Simulation summary

We ran r2SCAN on BaBe₂(BO₃)₂ in C2/c and found that its net magnetic moment μ is 0.00 Bohr magnetons per atom.